Computed values

| compound | symmetry | case | functional | avg. 1NN radial relaxation around the defect (+ outward, − inward) [Å] | greatest distance moved by any host atom [Å] |
|---|---|---|---|---|---|
| triclinic Ge11Si3 | P1 | neutral Ge vacancy (site 1 of 11), 42-atom simulation cell | PBEsol | -0.379 | 0.409 |
| tetragonal InYAl2N4 | P-42m | neutral Y vacancy, 32-atom simulation cell | PBE | 0.086 | 0.141 |
| monoclinic Y3GaAlN5 | Cm | neutral Y vacancy (site 3 of 3), 30-atom simulation cell | PBEsol | 0.169 | 0.266 |
| phenacite-type Ge3N4 | - | neutral N vacancy (site 1 of 2), 28-atom simulation cell | PBE | -0.101 | 0.103 |
| ZrTaC2 | R-3m | neutral Ta vacancy, 28-atom cell | PBEsol | 0.104 | 0.112 |
| LiMgAs | F-43m | neutral Li-on-Mg antisite, 48-atom cell | r²SCAN | 0.022 | 0.077 |
| tetragonal SrCaTi2O6 | I-42m | neutral O vacancy (site 2 of 2), 40-atom simulation cell | r²SCAN | 0.084 | 0.104 |
| Mo2V2SeTe7 | P3m1 | neutral Te vacancy (site 6 of 7), 36-atom cell | r²SCAN+rVV10 | 0.490 | 1.696 |
| monoclinic Mo4S3Se3Te2 | Pm | neutral Te vacancy (site 2 of 2), 24-atom simulation cell | PBE+D3(BJ) | -0.060 | 0.082 |
| monoclinic Mg3ZnO4 | C2/m | neutral Zn vacancy, 32-atom simulation cell | PBEsol | 0.120 | 0.125 |
| trigonal TaSnS4 | P-3m1 | neutral Sn vacancy, 24-atom simulation cell | r²SCAN+D3(BJ) | 0.020 | 0.021 |
| monoclinic Sn3GeSi8 | Cm | neutral Ge antisite on the Sn site (site 2 of 3), 36-atom simulation cell | PBEsol | -0.135 | 0.153 |
| GeSi2 | C2/m | neutral Si-on-Ge antisite, 36-atom cell | PBE | -0.041 | 0.044 |
| tetragonal Al4PSbAs2 | I-4 | neutral As vacancy (site 1 of 2), 32-atom simulation cell | r²SCAN | -0.121 | 0.769 |
| InSb | - | neutral In antisite on the Sb site, 32-atom simulation cell | LDA | -0.059 | 0.059 |
| rhombohedral MgCdS2 | R-3m | neutral Mg antisite on the Cd site, 28-atom simulation cell | r²SCAN | -0.062 | 0.062 |
| hexagonal VSeS | P-6m2 | neutral Se vacancy (site 2 of 2), 36-atom simulation cell | PBE+D3(BJ) | 0.450 | 1.571 |
| wurtzite GaN | P63mc | neutral Ga vacancy, 36-atom cell | PBE | 0.203 | 0.219 |
| monoclinic ZrTi3O8 | Pm | neutral O vacancy (site 2 of 8), 24-atom simulation cell | r²SCAN | -0.124 | 0.461 |
| orthorhombic InAlPSb | Pmm2 | neutral Al antisite on the In site, 32-atom simulation cell | r²SCAN | -0.138 | 0.143 |
| monoclinic HfZrBr8 | P2 | neutral Br vacancy (site 2 of 4), 30-atom simulation cell | PBE+D3(BJ) | 0.655 | 0.683 |
| rhombohedral In3AlP3Sb | R3m | neutral P antisite on the Al site, 32-atom simulation cell | r²SCAN | 0.023 | 0.231 |
| tetragonal HfTi2N3 | I4/mmm | neutral Ti vacancy, 30-atom simulation cell | PBEsol | 0.078 | 0.144 |
| orthorhombic Zn3CdAs8 | C222 | neutral Cd antisite on the Zn site (site 2 of 2), 24-atom simulation cell | r²SCAN | 0.124 | 0.127 |
| Hf2TiN3 | C2/m | neutral Hf-on-Ti antisite, 36-atom cell | PBE | 0.014 | 0.076 |
| tetragonal In2AlAs3 | I-4m2 | neutral As vacancy (next to 4 In), 30-atom simulation cell | r²SCAN | -0.364 | 0.442 |
| Mg6SbAs3 | Cm | neutral Mg vacancy (site 1 of 6), 30-atom cell | r²SCAN | 0.038 | 0.252 |
| hexagonal RuNiAl6 | P-6m2 | neutral Ni antisite on the Al site (next to 7 Al, 1 Ni and 3 Ru), 32-atom simulation cell | LDA | -0.096 | 0.294 |
| 2H-CuGaO2 | P63/mmc | neutral Cu vacancy, 32-atom cell | PBEsol | 0.042 | 0.047 |
| rhombohedral Al4PAsSb2 | R3m | neutral As antisite on the P site, 32-atom simulation cell | PBE | 0.059 | 0.060 |
| monoclinic SiGe5N8 | Pm | neutral N vacancy (site 7 of 8), 28-atom simulation cell | PBEsol | -0.073 | 0.280 |
| tetragonal CuGa5Se8 | P-42m | neutral Cu antisite on the Ga site (site 2 of 2), 28-atom simulation cell | PBEsol | -0.047 | 0.076 |